yttrium orthoferrite (YFeO₃) (R-3c)
functional: PET-OMat-S (machine-learned potential)
frequency of the lowest Γ-point optical mode (negative values denote imaginary frequencies): -136.7 cm-1

TlPS₃ (Immm)
functional: PBEsol
Debye characteristic temperature from elastic data: 173.8 K

fluorine (F) (Fmmm)
functional: RS-DDH
calculated bandgap energy: 11.17 eV

intermetallic YTi₅Al₄ (P4/mmm), at the lattice parameters of YSc₅Al₄
functional: PBEsol+SOC
density of states within about 0.2 eV of the Fermi energy: 1.500 states/eV per atom
largest atomic spin magnetic moment: 0.801 μ_B
maximum magnitude of the site-projected orbital moment: 0.022 μ_B

intermetallic Ta₂Mo₃ (R-3m)
functional: PBEsol
ΔH_f: -0.17 eV atom⁻¹

MgPt6Cu (Fm-3m)
functional: WC
V/N: 14.7 A^3/atom

Mg₃Cd₂O₅ (magnesium cadmium oxide) (I4/mmm)
functional: HSE06
calculated E_g^dir: 2.975 eV

PbSnS2 (C2/m)
functional: SOGGA11
V/N: 24.4 A^3/atom